mBJ predicts that calcium tin oxide [Pm-3m] (using the CaTiO3 cell parameters) (remark: doubtful) has a directionally averaged hole effective mass (harmonic mean) of 1.148 m_e.
PBE+D3 gives Bi3SSbTe5 [P1] (remark: doubtful: the gap is so narrow that the bands may be inverted) a directionally averaged hole effective mass (harmonic mean) of 0.130 m_e.
DFT (PBE) predicts that Pb4Sn2Sb2O13 [Imm2] has a directionally averaged hole effective mass (harmonic mean) of 3.190 m_e.
DFT (r2SCAN) predicts that ordered GeS0.5Se1.5 [C2] (biaxially strained by -2.4% in the (001) plane) has a directionally averaged hole effective mass (harmonic mean) of 0.548 m_e, an E(ε) − E(0) of 4.444 meV/atom and an average in-plane stress (tensile positive) of -1.027 GPa.
DFT (PBEsol) gives vacancy-ordered double perovskite cesium hexachlorotellurate (biaxially strained by -1% in the (001) plane) (remark: doubtful) a directionally averaged hole effective mass (harmonic mean) of 1.938 m_e.
DFT (PBEsol) gives ordered LiTa0.5Nb0.5O3 [Amm2] a directionally averaged hole effective mass (harmonic mean) of 3.211 m_e, a GH of 15.21 GPa, a VRH Young's modulus of 42.70 GPa, a VRH Poisson's ratio of 0.403 and an isotropic aggregate VP of 4.527 km s⁻¹.
GLLB-SC predicts that As2Cu3K3 [R-3m] has a directionally averaged hole effective mass (harmonic mean) of 0.982 m_e.
optB88-vdW predicts that scheelite SrWO4 [I41/a] (+3.6% uniaxial strain along [001]) has a directionally averaged hole effective mass (harmonic mean) of 2.447 m_e.